Computed values

Compound, Symmetry, Method, Remark, Net magnetic moment [μB/atom]
Al7C, P4/mmm, r²SCAN, -, 0.00
Fe2WO6, Aea2, r2SCAN+U, -, 0.00
tungsten triselenide (WSe3), P2, r2SCAN+rVV10, -, 0.00
V2Pd4Cu, Immm, r²SCAN, -, 0.00
TbMnSi, P4/nmm, r²SCAN, 4f moments left out, 0.00
Hf2TaFe8Al, P-4m2, revTPSS, -, 1.09
ZnSbCl7, C2, r2SCAN+rVV10, -, 0.00
KCu2Cl4F, P4/mmm, r²SCAN, -, 0.00
Er(OH)Se, Pnnm, r2SCAN+rVV10, 4f moments left out, 0.00
ZrSnW2N6, P-3, r2SCAN+rVV10, -, 0.00
calcite calcium carbonate, R-3c, r²SCAN, -, 0.00
CaIr2O5, Cmcm, r²SCAN, -, 0.00
cobalt(III) oxide hydroxide (CoO(OH)), Pnma, r2SCAN+rVV10, -, 0.00
GeSe2S, Pna21, r²SCAN, -, 0.00
CaPdO2, C2/m, r²SCAN, -, 0.00
ThTc2O6, Pnma, r²SCAN, -, 0.00
CrMn2Pd, Cmcm, r²SCAN, -, 1.08
Ag2HfVO5, P-1, r2SCAN+U, -, 0.00
Li2GeIrO6, P2221, r²SCAN, -, 0.00
BaInNb2N5, Pna21, r²SCAN, -, 0.00
AuAs2P, I-42d, r2SCAN+rVV10, -, 0.00
CsPbBi, P212121, r²SCAN, -, 0.00
Bi2PtO6, P212121, r2SCAN+rVV10, -, 0.00
Ba2NiPdNH, Pmmm, r²SCAN, -, 0.00
GeAs4Te7, P-3m1, r2SCAN+D4, -, 0.00
Sc20Mn3Ni4, Amm2, r²SCAN, the magnetic order is undecided, 0.00
AlSbO4, P-421m, r2SCAN+rVV10, -, 0.00
CoMnF6, P2/c, r2SCAN+U, -, 0.00
NbRuWTe6, P21, r2SCAN+rVV10, -, 0.00
MgNiFeSnSe4, Pm, r2SCAN+rVV10, -, 0.00
nickel monocarbide (NiC), P-3m1, r2SCAN+rVV10, the magnetic order is undecided, 0.37
YMgPTe, Pnma, r2SCAN+rVV10, -, 0.00